clean alpha-phase Al₂O₃(0001) substrate after SiBr₄ adsorption, coverage 0.73 per nm², reacted: split into SiBr3 (on Al and O) and Br (on Al), 1 Br-Si bond opened | rev-vdW-DF2//r²SCAN+rVV10 (remark: not checked against measurements; other products may be lower) | reactive adsorption energy from the gas (negative if exothermic) -3.42 eV
adlayer of tmeda on Si-terminated CoSi2(111), 1.49 nm² cell, tmeda: tetramethylethylenediamine | optB88-vdW//rev-vdW-DF2 (remark: not checked against measurements) | average adsorption energy per adsorbate at a coverage of 0.7 nm⁻² (negative if bound) -1.77 eV | average adsorption energy per adsorbate at a coverage of 1.3 nm⁻² (negative if bound) -1.61 eV | average adsorption energy per adsorbate at a coverage of 2.7 nm⁻² (negative if bound) -1.42 eV
Si(001) with an overlayer of HfSiO₄, Si atom (bonded to 4 Si at 2.32 to 2.40 Å; 1.8 Å into the Si from the interface) in a stack | r²SCAN ΔSCF on HSE06 geometries (remark: atoms' shifts narrowly missed their lab check; one small model of the interface; the frozen core made Si's shifts 12% too large in test molecules) | Si 2p core-electron binding energy shift (ΔCEBE), with the average inside the silicon set to zero -0.21 eV
bare monoclinic ZrO2(-111), Cl atom (bonded to 2 Zr of the surface) of reacted Cl2 (split into Cl (on O) and Cl (on Zr)), coverage 0.75 per nm² | PBEsol ΔSCF on r²SCAN+rVV10 geometries (remark: its lab check passed, but had no case like this; other products may be lower) | BE(Cl 2p3/2) relative to E_vac of the surface prior to adsorption (single-line experimental calibration) 203.31 eV
the reaction Hhfac* → hfac* + H* on Ir(211), Hhfac: hexafluoroacetylacetone (enol), hfac: hexafluoroacetylacetonate | RPBE//rev-vdW-DF2 (remark: not checked against measurements) | reaction energy E_rxn, non-interacting separate adsorbates -0.55 eV
MgO, oxygen divacancy, charge +1, spin 1/2, about D2h symmetry, nucleus: O with 6 Mg at 2.09 to 2.13 Å, 2.09 Å from the atom with the most spin, mean of 2 alike | hybrid DFT (HSE06) | local p-channel spin population (PAW-sphere projection) 0.011 electrons
the (20-25) twin boundary in WC-type TaN | DFT (r2SCAN) | site-to-nucleus distance of the largest interstitial site 2.19 Å
dehydrated amorphous SiO₂ surface exposing strained silicon atoms and bearing 1.4 free OH groups per square nanometer, C atom (bonded to 2 H, O and C) of intact adsorbed EtOH, adsorbed at an areal density of 0.69/nm² | HSE06 ΔSCF on r²SCAN+rVV10 geometries (remark: not checked against measurements; one small patch, and a learned potential made the glass; the surface is metastable, as it has a lower form) | core-level C 1s binding-energy shift (relative to C bonded to 2 H, O and C in gaseous EtOH) 1.31 eV